Computed values

crystal; symmetry; method; result
CoAg intermetallic; #129; EAM (force field); "single-crystal elastic constant C44 69.66 GPa; ν (Hill average) 0.347; speed of sound (longitudinal, polycrystalline) 4.495 km s⁻¹; isotropic aggregate V_S 2.173 km s⁻¹; Debye temperature from elastic wave velocities 300.1 K"
AgPd3Zn4 intermetallic; #166; SevenNet-0 (machine-learned potential); "single-crystal elastic constant C44 26.94 GPa; maximum zone-centre vibrational frequency of the computational cell 199.8 1/cm; ΔH_mix relative to AgZn (R-3m) and PdZn (R-3m) -14.96 meV atom⁻¹"
ordered HgS0.5Se0.5; #156; PET-MAD-S 1.6 (machine-learned potential); "single-crystal elastic constant C44 12.23 GPa; ν (Hill average) 0.370; speed of sound (longitudinal, polycrystalline) 3.007 km s⁻¹; isotropic aggregate V_S 1.366 km s⁻¹; Debye temperature from elastic wave velocities 151.1 K"
Rb2FCl; P4/mbm; SevenNet-0 (machine-learned potential); "single-crystal elastic constant C44 1.09 GPa; maximum zone-centre vibrational frequency of the computational cell 224.0 1/cm"